DFT results

Formula	Space group	Case	Method	Remark	Franck–Condon relaxation energy in charge state 0 after a vertical transition from charge state -1 [eV]	S_HR in charge state 0, from the geometry of charge state -1	Effective mode energy in charge state 0, one-dimensional 0/-1 configuration coordinate [meV]	Effective mode energy in charge state -1, one-dimensional 0/-1 configuration coordinate [meV]
monoclinic HfO2	P21/c	vacancy-S pair (Va_O–S_O), on O bonded to 3 Hf at 2.08 Å on average and O bonded to 3 Hf at 2.08 Å on average, magnetization 0 μB per cell at charge 0 and 1 μB per cell at charge -1, not the lowest-energy form at charge 0	DD-r2SCAN	one charge is never the lowest (negative U); such values missed their lab check	0.94	30	25	24